Calculated properties

The fluorine–calcium complex (F(O)–Ca(Zr)) in baddeleyite (ZrO2) (q = 0, S = 1/2, 3-fold coordinated O site with a mean Zr–O distance of 2.09 Å, approximate C1 symmetry) was studied in HSE (remark: this charge is never the stable one), where its net spin on all the Ca atoms equals 0.01 electrons, its net spin on all the F atoms equals 0.00 electrons, its net spin on all the O atoms equals 1.01 electrons and its net spin on all the Zr atoms equals -0.03 electrons.

The gallium–calcium complex (Ga(i)–Ca(Ga)) in β-Ga2O3 (q = +1, S = 1/2, 6-fold coordinated Ga site with a mean O–Ga distance of 2.00 Å, approximate C1 symmetry) was studied in r²SCAN on HSE06 geometries (remark: this charge is never the stable one), where its net spin on all the Ca atoms equals 0.00 electrons, its net spin on all the Ga atoms equals 0.49 electrons and its net spin on all the O atoms equals 0.51 electrons.